| Formula | Symmetry | System | measured | Method | Remark | Surface energy γ [J/m^2] |
|---|---|---|---|---|---|---|
| Ag | - | (111) face, thickness t = 21.1 Å | Ag (Fm-3m): mean surface energy = 1.1 J/m² | MEAM (force field) | - | 0.83 |
| O2Si | I-4 | (110) face, thickness t = 6.3 Å | O2Si (phase not stated): mean surface energy = 0.2577 J/m² (powder, filler surface in air, sum of dispersion and polar components, gravimetric wetting measurement) | PBE+D3 | doubtful: it includes the strain energy of another functional's geometry | 1.70 |